First-principles data

[ωB97X-D3(BJ)] gas-phase abstraction from TaBr5 by SiH3 to form TaBr4 and SiH3Br: Ta–Br bond distance (reacting bond, first reactant) = 2.46 angstrom, first-reactant Mayer bond order for the Ta–Br bond that undergoes reaction = 1.15, Hirshfeld charge q_Ta in reactant 1 = 0.48 e
[rev-vdW-DF2] solid Zr(hmds)2Cl2, molecular crystal, space group P212121, 4 formula units per primitive cell, hypothetical packing copied from the Ti analogue (remark: the real compound may be bridged, and far less volatile): mean Zr-Cl bond length = 2.391 angstrom, mean Zr-N bond length = 2.038 angstrom, minimum intermolecular Cl–H distance = 2.84 angstrom, minimum intermolecular C–H distance = 2.80 angstrom, closest intermolecular H···H contact = 2.25 angstrom
[RPBE//rev-vdW-DF2] step in which adsorbed CHC(O)O and adsorbed O react to give adsorbed CC(O)O and adsorbed OH on Mo(321) (remark: not checked against measurements): reaction energy with each species adsorbed separately = 0.19 eV
[HSE06 ΔSCF on r2SCAN+rVV10 geometries] H–Si(111) (one Si–H bond per top-layer atom), C atom (in C5H3F6O2; bonded to 2 C and O) of reacted hexafluoroacetylacetone (enol) (turned into C5H3F6O2 (with H from the slab, on Si)), coverage 0.87 × 10¹⁴ cm⁻² (remark: not checked against measurements; other products may be lower): C 1s ΔBE (ref. C in gas-phase hfacH, bonded to O and 2 C, bonds to non-H atoms 1.31, 1.36 and 1.52 Å) = -2.74 eV
[TASK] oxygen vacancy near the interface of nitridation-treated SiO2 on the polar surfaces of 4H-SiC, 0.9 Å into the amorphous SiO2 from interface 1, the Si face, (0001), of 4H-SiC against nitrided SiO2 (remark: one site in one model; one charge is only metastable; the same calculation in HSE06 missed its lab check): ε(+2/+1) − E_VBM, 4H-SiC = -0.06 eV, ε(+2/0) − E_VBM, 4H-SiC = -0.24 eV, ε(+1/0) − E_VBM, 4H-SiC = -0.41 eV
[r2SCAN with semicore states] amorphous Ga-Zn oxide (Ga:Zn = 2:1), O atom (bonded to 1 Ga and 2 Zn at 1.85 to 1.92 Å), defect-free, quenched sample 1 (remark: such values missed their lab check; a learned potential made the glass): ¹⁷O quadrupole coupling C_Q (eQV_zz/h) = 4.59 MHz
[ωB97M-V//ωB97X-D3(BJ)] gas-phase dissociative ionization e⁻ + AlCl2(StBu) → AlCl(StBu)⁺ (rearranged) + Cl + 2 e⁻ (remark: not checked against measurements): 0 K thermochemical limit for the reaction = 11.57 eV
[transition-state theory with Eckart tunneling on ωB97M-V//ωB97X-D3(BJ)] the gas-phase silylation TiBr4 + SiHCl3 → Ti(SiCl3)Br3 + HBr (remark: not checked against measurements): common logarithm of the high-pressure limiting rate coefficient in cm³ molecule⁻¹ s⁻¹ at 100 °C = -42.5, common logarithm of the high-pressure limiting rate coefficient in cm³ molecule⁻¹ s⁻¹ at 200 °C = -36.4, common logarithm of the high-pressure limiting rate coefficient in cm³ molecule⁻¹ s⁻¹ at 300 °C = -32.4, common logarithm of the high-pressure limiting rate coefficient in cm³ molecule⁻¹ s⁻¹ at 400 °C = -29.6
[PBE0-D3(BJ)//ωB97X-D3(BJ)] gas-phase DEA reaction SeO2Br + e⁻ → SeOBr + O⁻ (remark: not checked against measurements): 0 K thermochemical limit for the reaction = 1.07 eV
[r²SCAN] OsSi (Pm-3m), Si on Os's site paired with one Os vacancy (remark: this method missed its lab check on diffusion in compounds; its lowest form is 2 × Os vacancy plus Si interstitial; uses lower magnetic states in which it wasn't relaxed): effective formation energy at 300 °C and exact stoichiometry = 3.39 eV
[ωB97M-V//PBE0-D3(BJ)] gas-phase reaction Ga(allyl)Me2 → GaMe2 + allyl (remark: not checked against measurements): bond strength as the dissociation enthalpy at T = 298 K = 250.3 kJ mol⁻¹, reaction Gibbs energy, ΔrG, at T = 298 K and p = 1 bar = 202 kJ mol⁻¹, reaction Gibbs energy, ΔrG, at T = 500 K and p = 1 bar = 168 kJ mol⁻¹, reaction Gibbs energy, ΔrG, at T = 700 K and p = 1 bar = 134 kJ mol⁻¹
[r2SCAN+rVV10] thin-film Al0.67Sc0.33N(0001) capacitor (wurtzite phase, MoO2-terminated SrMoO3(001) electrodes, short-circuited), 8 cation planes thick, ordered alloy with zigzag chains of the rarer cation, cubic perovskite SrMoO3 strained to fit the film, single domain, polarity named as it started, at the interface that the polarization points away from (remark: not checked against measurements; the film didn't stay uniform, so its phase and any polarization are only the starting ones; an electrode reconstructed; an interface reacted): interfacial Sc–Mo contact density (Sc in the film, Mo in the electrode) = 8.4 per nm², shortest Sc(film)–Mo(electrode) distance = 2.95 angstrom, average Sc(film)–Mo(electrode) contact distance = 3.38 angstrom, interfacial Al–Mo contact density (Al in the film, Mo in the electrode) = 7.2 per nm², shortest Al(film)–Mo(electrode) distance = 2.96 angstrom, average Al(film)–Mo(electrode) contact distance = 3.15 angstrom
[B2GP-PLYP-D3(BJ)//ωB97X-D3(BJ)] the gas-phase dissociation RhH(chd) → RhH + chd, chd: 1,3-cyclohexadiene (remark: not checked against measurements): bond dissociation energy at 0 K = 2.48 eV
[RPBE//r2SCAN+rVV10] clean InP(110) surface after uptake of 10.9 H atoms/nm², 1.47 nm^2 surface supercell (remark: a rebuilt layer, which a real surface needn't reach; r2SCAN+rVV10 missed its lab check on level shifts): ΔE_vac vs. the unmodified surface (referenced to the potential deep in the slab) = 0.26 eV
[r2SCAN+rVV10] wurtzite GaN with 8.33% Sc on the cation sublattice, -2% biaxially strained (0001) film, disorder represented by a single Ga44Sc4N48 SQS, concerted polarization flip through the flat-layered hexagonal structure (remark: not checked against measurements): energy barrier to polarisation reversal, ΔEb = 624.9 meV per formula unit, energy difference between the reversed and initial states at fixed dopant positions = -0.1 meV per formula unit
[B2GP-PLYP-D3(BJ)//ωB97X-D3(BJ)] gas-phase dissociative ionization e⁻ + PH(tBu) → PH + tBu⁺ + 2 e⁻ (remark: not checked against measurements): 0 K thermochemical limit for the reaction = 9.24 eV
[rev-vdW-DF2] AlN(10-10) passivated with one NH2 group on every outermost Al and one H atom on every outermost N, band of the N-H stretch of weakly hydrogen-bonded NH bonded to three Al (2 modes per cell) at the reacting site before the step N-H* + SiMe3(NMe2) → N-SiMe3* + HNMe2, supercell cross-section 0.9 nm² (remark: not checked against measurements): per-cell infrared absorption intensity for light polarized normal to the surface = 35 km/mol
[r2SCAN on HSE06 geometries] 4H-SiC (P63mc), cobalt-for-silicon substitution, 4H polytype, charge -1, spin 2, on the hexagonal site of Si, about Cs symmetry, nucleus: C with 3 Si at 1.84 to 1.85 Å and 1 Co at 2.00 Å, 2.0 Å from the atom with the most spin (remark: the ground state is unsure): net spin within the atom's Voronoi cell = 0.182 electrons
[r2SCAN+rVV10] clean GaAs(110) surface after uptake of 17.7 Cl atoms/nm², 1.35 nm^2 surface supercell (remark: a rebuilt layer, which a real surface needn't reach): avg. Bader partial charge prior to modification, surface Ga binding 1 added Cl = 0.73 e, avg. Bader partial charge, surface Ga carrying 1 added Cl, after modification = 0.90 e, average initial length of the Ga–As back bonds left unbroken by the modification, for surface Ga atoms that bond to 1 added Cl = 2.460 angstrom, post-modification average Ga–As back-bond distance (unbroken bonds) at surface Ga sites with 1 added Cl = 2.452 angstrom
[r2SCAN+rVV10] α-PbO2-type TiO2 with 1 La for Ti and 1 F for O in 8 formula units, lowest arrangement found, stress-free, space group P1 (remark: not checked against measurements; the α-PbO2-type cell is partly reconstructed; the α-PbO2-type cell's phonons weren't tested): min(a, b, c) = 4.700 angstrom, intermediate lattice parameter = 4.970 angstrom, largest lattice constant = 5.551 angstrom, cell volume per formula unit = 32.33 Å3, maximum displacement from an ideal lattice site = 1.02 angstrom
[GGA-PBEsol] SiO2(101) (α-cristobalite, 4.9 single silanols/nm²), band of the symmetric N-C stretch of CH3 bonded to N (mixed with the rock of CH3 bonded to N; 2 modes per cell) at the reacting site before the step O-Hf(C5H5)(NMe2)2* → O-HfH(C5H5)(NMe2)* + MeN=CH2 (earlier: HfCp(NMe2)3 binds at O-H and loses NMe2 as HNMe2), supercell cross-section 1.6 nm²: mean length of the bonds involved in the stretch = 1.457 angstrom
[r2SCAN+rVV10] (Mg, Ta) co-doped layered hexagonal AlN with 25% Mg and 12.5% Ta on the cation sites, layers held flat, zero stress, one Al30Mg12Ta6N48 special quasirandom structure (SQS): volume per cation = 21.19 Å3, lattice parameter ratio c/a = 1.241
[LAK on r2SCAN geometries] amorphous InGaZnO4, O atom (bonded to 1 In, 2 Ga and 1 Zn; 2.90 Å from the defect) at an O vacancy holding one H (charge +1; as H on metal; the missing O was bonded to 2 Ga and 1 Zn; nearest metals Ga at 1.8 Å, Zn at 1.8 Å, Ga at 2.9 Å, Zn at 3.8 Å and Ga at 3.9 Å) (remark: such values missed their lab check; a learned potential made the glass): ¹⁷O quadrupole coupling C_Q (eQV_zz/h) = 3.10 MHz
[rev-vdW-DF2] free-standing 2H-MoS2 monolayer containing W_Mo beside V_S: most stable charge state for EF at midgap = 0.00 e
[r2SCAN+rVV10] non-crystalline SiC hydrogenated to 42 at.% H (cell formula Si40C44H60), reaction Si-CH3 + NH3 → Si-NH2 + CH4 of one molecule with one Si-CH3 bond, at one 1.86 Å bond picked for a low product, with the attacked Si bonded to 4 C, and the leaving C to 3 H and 1 Si at angles of 107°, 113° and 114° to the bond, in the product (remark: the glass is a bond-switching model): internuclear distance r between the attacked silicon and the nitrogen of the attacking molecule = 1.70 angstrom
[rev-vdW-DF2] the reaction SiClCH3* → SiCH3* + Cl* on Ni-terminated δ-Ni2Si(100) (axes b < a < c) (remark: this method missed its lab check): activation energy (Ea) relative to the adsorbed reactant state = 0.06 eV
[LAK on r2SCAN geometries] In-Ga-Zn oxide (amorphous, 4:1:1 metal atomic ratio), In atom (bonded to 5 O; 3.71 Å from the defect) at an O vacancy (charge +2; the missing O was bonded to 3 In and 1 Zn; nearest metals In at 2.3 Å, In at 2.4 Å, In at 2.4 Å, Zn at 2.7 Å and Ga at 3.6 Å) (remark: such values missed their lab check, which had only other elements; a learned potential made the glass; includes a lasting rearrangement of the glass): quadrupole coupling constant C_Q of ¹¹⁵In = 202 MHz
[rev-vdW-DF2//r2SCAN+rVV10] amorphous MoO3 slab with a surface OH density of 4.1 per nm², modeling the native oxide on molybdenum, reaction O-H* + Hf(OtBu)4 → O-Hf(OtBu)3* + tBuOH (Hf(OtBu)4 = tetrakis(tert-butoxo)hafnium), simulation cell cross-section 1.46 nm² (remark: not checked against measurements; a structure isn't fully relaxed; one patch of a glass that a learned potential made): overall energy change of reaction from isolated reactants to isolated products = -0.98 eV
[r²SCAN] fcc Rh Σ5(001) twist GB with Cu solute, segregant areal density 1.38 nm^-2 (remark: this method missed its lab check): energy change on moving the solute from its most stable bulk Rh site to the most stable segregation site (negative if bound) = -0.21 eV
[HSE06//r2SCAN+rVV10] initially clean diamond(100)-(2×1) with symmetric dimers after adsorption of 1.0 O atoms per nm², 1.01 nm^2 surface supercell (remark: r2SCAN+rVV10 missed its lab check on level shifts; r2SCAN+rVV10's magnetism here may be an artefact): vacuum-referenced valence-band maximum (VBM) of the slab = -6.50 eV, slab EC relative to the vacuum level = -3.91 eV
[RPBE on rev-vdW-DF2 geometries] single Sr atom on freestanding 1H-TaS2 monolayer with an S divacancy formed by removing the top and bottom S atoms of one column (remark: the same calculation in r2SCAN+rVV10 missed its lab check; a lower state that displaces an atom of the sheet isn't counted): adsorption energy at the most stable site, relative to the isolated atom (positive = bound) = 3.91 eV, most favourable site energy, adatom on the perfect sheet taken as zero = 0.20 eV
[DD-r2SCAN] hafnon (HfSiO4), boron-for-silicon substitution complexed with a vacant oxygen site, lowest-energy configuration for each charge state (remark: not checked against measurements): relaxation volume of the defect with charge 0 = -5.0 Å3